Computed values

PBE+D3(BJ) predicts that ordered ZrBr1.5Cl2.5 (space group P1, #1) (-2% equibiaxial strain in (001)) has a strain energy per atom of 2.321 meV per atom and an average in-plane normal stress (+ tensile, − compressive) of -0.576 GPa.

LDA predicts that AgCu2Sn (space group Pm, #6) (+0.8% strain applied along the [010] axis) has a longest Cu bond length in the first coordination shell of 3.085 Å and a mean strain normal to the load axis of -0.370 %.

r²SCAN predicts that ZrSi2C3 (space group I-4m2) has a density of 4.143 g/cm³, an average nearest-neighbor distance of 1.958 Å, an a of 3.233 Å, a c of 14.07 Å and an average Zr-site bond length (4 nearest neighbors) of 2.153 Å.

rev-vdW-DF2 predicts that AlPS4 (space group P-42c) (+3% biaxial strain in the (001) plane, other dimensions held) (remark: without LO-TO splitting) has an ω_max(Γ) of 551 cm⁻¹.